Pd(SO4)2 [C2/m]; r²SCAN + SOC (remark: The undoped crystal's own electrons and holes change the coefficient by 10 μV/K or more up to 10¹⁸ per cm³ at 900 K, and the second set's often at heavier doping and lower temperature too. Those values hang on the gap, and on giving electrons and holes the same relaxation time. r2SCAN usually makes a gap too narrow. HSE06 gives these bands a gap of 2.83 eV; The holes are so heavy that they may hop rather than move in bands, which the calculation assumes); equilibrium electron-hole pair density of the undoped crystal at 900 K 8.3e+16 cm⁻³
Ca6Si2O [Fm-3m]; HSE06 + SOC; equilibrium electron-hole pair density of the undoped crystal at 600 K 9.8e+16 cm⁻³; equilibrium electron-hole pair density of the undoped crystal at 900 K 2.1e+18 cm⁻³
Ag3Sn2Ge3P6 [I-43m]; r²SCAN + SOC (remark: The undoped crystal's own electrons and holes change the coefficient by 10 μV/K or more up to 10¹⁸ per cm³ at 300 K, up to 10²⁰ at 600 K and up to 10²⁰ at 900 K, and the second set's often at heavier doping and lower temperature too. Those values, of which some even have their sign reversed, hang on the gap, and on giving electrons and holes the same relaxation time. r2SCAN usually makes a gap too narrow. HSE06 gives these bands a gap of 0.49 eV); equilibrium electron-hole pair density of the undoped crystal at 300 K 1.3e+17 cm⁻³; equilibrium electron-hole pair density of the undoped crystal at 600 K 7.4e+18 cm⁻³; equilibrium electron-hole pair density of the undoped crystal at 900 K 3.6e+19 cm⁻³
BaInGeF [P4/nmm]; r²SCAN + SOC (remark: The undoped crystal's own electrons and holes change the coefficient by 10 μV/K or more up to 10²⁰ per cm³ at 300 K, up to 10²¹ at 600 K and up to 10²¹ at 900 K, and the second set's often at heavier doping and lower temperature too. Those values, of which some even have their sign reversed, hang on the overlap, and on giving electrons and holes the same relaxation time. r2SCAN can close a real gap. HSE06 gives these bands no gap); equilibrium electron-hole pair density of the undoped crystal at 300 K 2e+20 cm⁻³; equilibrium electron-hole pair density of the undoped crystal at 600 K 2.7e+20 cm⁻³; equilibrium electron-hole pair density of the undoped crystal at 900 K 3.5e+20 cm⁻³
Pt3Ga7 [Im-3m]; HSE06 + SOC; equilibrium electron-hole pair density of the undoped crystal at 300 K 2.7e+21 cm⁻³; equilibrium electron-hole pair density of the undoped crystal at 600 K 2.7e+21 cm⁻³; equilibrium electron-hole pair density of the undoped crystal at 900 K 2.7e+21 cm⁻³
ordered AuTe0.5S0.5 [Cm]; HSE06 + SOC; equilibrium electron-hole pair density of the undoped crystal at 300 K 2.4e+19 cm⁻³; equilibrium electron-hole pair density of the undoped crystal at 600 K 4.8e+19 cm⁻³; equilibrium electron-hole pair density of the undoped crystal at 900 K 8.4e+19 cm⁻³
monoclinic ZnAs2; HSE06 + SOC; equilibrium electron-hole pair density of the undoped crystal at 600 K 3.2e+15 cm⁻³; equilibrium electron-hole pair density of the undoped crystal at 900 K 1.4e+17 cm⁻³
CsGa7 [R-3m]; r²SCAN + SOC (remark: The undoped crystal's own electrons and holes change the coefficient by 10 μV/K or more up to 10²⁰ per cm³ at 300 K, up to 10²⁰ at 600 K and up to 10²⁰ at 900 K, and the second set's often at heavier doping and lower temperature too. Those values, of which some even have their sign reversed, hang on the overlap, and on giving electrons and holes the same relaxation time. r2SCAN can close a real gap. HSE06 gives these bands no gap); equilibrium electron-hole pair density of the undoped crystal at 300 K 6.2e+20 cm⁻³; equilibrium electron-hole pair density of the undoped crystal at 600 K 6.3e+20 cm⁻³; equilibrium electron-hole pair density of the undoped crystal at 900 K 6.6e+20 cm⁻³
Ba2AlTe4 [P21/m]; HSE06 + SOC; equilibrium electron-hole pair density of the undoped crystal at 300 K 1.8e+21 cm⁻³; equilibrium electron-hole pair density of the undoped crystal at 600 K 1.8e+21 cm⁻³; equilibrium electron-hole pair density of the undoped crystal at 900 K 1.8e+21 cm⁻³
CaMg2Bi2 [P-3m1]; r²SCAN + SOC (remark: The undoped crystal's own electrons and holes change the coefficient by 10 μV/K or more up to 10¹⁸ per cm³ at 600 K and up to 10¹⁹ at 900 K, and the second set's often at heavier doping and lower temperature too. Those values hang on the gap, and on giving electrons and holes the same relaxation time. r2SCAN usually makes a gap too narrow. HSE06 gives these bands a gap of 0.51 eV); equilibrium electron-hole pair density of the undoped crystal at 300 K 5.6e+14 cm⁻³; equilibrium electron-hole pair density of the undoped crystal at 600 K 2.6e+17 cm⁻³; equilibrium electron-hole pair density of the undoped crystal at 900 K 2.8e+18 cm⁻³
Ba2YGeS5 [Cmc21]; HSE06 + SOC; equilibrium electron-hole pair density of the undoped crystal at 300 K 2e+21 cm⁻³; equilibrium electron-hole pair density of the undoped crystal at 600 K 2e+21 cm⁻³; equilibrium electron-hole pair density of the undoped crystal at 900 K 2.1e+21 cm⁻³
TlCu2TaS4 [Ama2]; r²SCAN + SOC; equilibrium electron-hole pair density of the undoped crystal at 900 K 1.1e+16 cm⁻³
TlTmSe2 [R-3m]; DFT-HSE06; equilibrium electron-hole pair density of the undoped crystal at 900 K 3.8e+15 cm⁻³
As2P [C2/m]; r²SCAN + SOC (remark: The undoped crystal's own electrons and holes change the coefficient by 10 μV/K or more up to 10¹⁸ per cm³ at 900 K, and the second set's often at heavier doping and lower temperature too. Those values hang on the gap, and on giving electrons and holes the same relaxation time. r2SCAN usually makes a gap too narrow. HSE06 gives these bands a gap of 1.47 eV); equilibrium electron-hole pair density of the undoped crystal at 600 K 1.3e+15 cm⁻³; equilibrium electron-hole pair density of the undoped crystal at 900 K 1.2e+17 cm⁻³
Ag2GeTe3 [Cc]; HSE06 + SOC; equilibrium electron-hole pair density of the undoped crystal at 300 K 8.4e+15 cm⁻³; equilibrium electron-hole pair density of the undoped crystal at 600 K 5.2e+17 cm⁻³; equilibrium electron-hole pair density of the undoped crystal at 900 K 4.1e+18 cm⁻³
K5Te3 [I4/m]; r²SCAN + SOC (remark: The undoped crystal's own electrons and holes change the coefficient by 10 μV/K or more up to 10¹⁹ per cm³ at 300 K, up to 10²¹ at 600 K and up to 10²¹ at 900 K, and the second set's often at heavier doping and lower temperature too. Those values, of which some even have their sign reversed, hang on the gap, and on giving electrons and holes the same relaxation time. r2SCAN usually makes a gap too narrow. HSE06 gives these bands a gap of 0.75 eV; The holes are so heavy that they may hop rather than move in bands, which the calculation assumes); equilibrium electron-hole pair density of the undoped crystal at 300 K 5e+17 cm⁻³; equilibrium electron-hole pair density of the undoped crystal at 600 K 2.1e+19 cm⁻³; equilibrium electron-hole pair density of the undoped crystal at 900 K 7.7e+19 cm⁻³
Sn2TeS6 [P-31m]; r²SCAN + SOC (remark: The undoped crystal's own electrons and holes change the coefficient by 10 μV/K or more up to 10¹⁸ per cm³ at 900 K, and the second set's often at heavier doping and lower temperature too. Those values hang on the gap, and on giving electrons and holes the same relaxation time. r2SCAN usually makes a gap too narrow. HSE06 gives these bands a gap of 1.36 eV); equilibrium electron-hole pair density of the undoped crystal at 600 K 1.2e+16 cm⁻³; equilibrium electron-hole pair density of the undoped crystal at 900 K 5.5e+17 cm⁻³
AgGeSiP3 [Cm]; r²SCAN + SOC (remark: The undoped crystal's own electrons and holes change the coefficient by 10 μV/K or more up to 10²⁰ per cm³ at 300 K, up to 10²⁰ at 600 K and up to 10²⁰ at 900 K, and the second set's often at heavier doping and lower temperature too. Those values, of which some even have their sign reversed, hang on the overlap, and on giving electrons and holes the same relaxation time. r2SCAN can close a real gap. HSE06 gives these bands a gap of 0.31 eV); equilibrium electron-hole pair density of the undoped crystal at 300 K 3.4e+19 cm⁻³; equilibrium electron-hole pair density of the undoped crystal at 600 K 7.2e+19 cm⁻³; equilibrium electron-hole pair density of the undoped crystal at 900 K 1.3e+20 cm⁻³
SrCa2PN [P4/mmm]; HSE06 + SOC; equilibrium electron-hole pair density of the undoped crystal at 600 K 2.3e+14 cm⁻³; equilibrium electron-hole pair density of the undoped crystal at 900 K 2.2e+16 cm⁻³
BaBi2Se4 [Cmcm]; r²SCAN + SOC (remark: The undoped crystal's own electrons and holes change the coefficient by 10 μV/K or more up to 10¹⁸ per cm³ at 300 K, up to 10¹⁹ at 600 K and up to 10²⁰ at 900 K, and the second set's often at heavier doping and lower temperature too. Those values, of which some even have their sign reversed, hang on the gap, and on giving electrons and holes the same relaxation time. r2SCAN usually makes a gap too narrow. HSE06 gives these bands a gap of 0.38 eV); equilibrium electron-hole pair density of the undoped crystal at 300 K 4.1e+16 cm⁻³; equilibrium electron-hole pair density of the undoped crystal at 600 K 2.3e+18 cm⁻³; equilibrium electron-hole pair density of the undoped crystal at 900 K 1.2e+19 cm⁻³
AlSiP [P3m1]; HSE06 + SOC; equilibrium electron-hole pair density of the undoped crystal at 900 K 4.4e+15 cm⁻³
Dy2NiAs2 [P63/mmc]; r²SCAN + SOC (remark: The undoped crystal's own electrons and holes change the coefficient by 10 μV/K or more up to 10²¹ per cm³ at 300 K, up to 10²¹ at 600 K and up to 10²¹ at 900 K, and the second set's often at heavier doping and lower temperature too. Those values, of which some even have their sign reversed, hang on the overlap, and on giving electrons and holes the same relaxation time. r2SCAN can close a real gap. In the DFT code and without spin-orbit coupling, HSE06 gives these bands no gap); equilibrium electron-hole pair density of the undoped crystal at 300 K 9.3e+20 cm⁻³; equilibrium electron-hole pair density of the undoped crystal at 600 K 1e+21 cm⁻³; equilibrium electron-hole pair density of the undoped crystal at 900 K 1.1e+21 cm⁻³
Y4SnTe4 [C2/m]; r²SCAN + SOC (remark: The undoped crystal's own electrons and holes change the coefficient by 10 μV/K or more up to 10²⁰ per cm³ at 300 K, up to 10²⁰ at 600 K and up to 10²⁰ at 900 K, and the second set's often at heavier doping and lower temperature too. Those values, of which some even have their sign reversed, hang on the overlap, and on giving electrons and holes the same relaxation time. r2SCAN can close a real gap. HSE06 gives these bands no gap); equilibrium electron-hole pair density of the undoped crystal at 300 K 1.1e+20 cm⁻³; equilibrium electron-hole pair density of the undoped crystal at 600 K 1.3e+20 cm⁻³; equilibrium electron-hole pair density of the undoped crystal at 900 K 1.7e+20 cm⁻³
Ag3SbSe4 [I-42m]; HSE06 + SOC; equilibrium electron-hole pair density of the undoped crystal at 300 K 5.6e+14 cm⁻³; equilibrium electron-hole pair density of the undoped crystal at 600 K 1.6e+17 cm⁻³; equilibrium electron-hole pair density of the undoped crystal at 900 K 1.6e+18 cm⁻³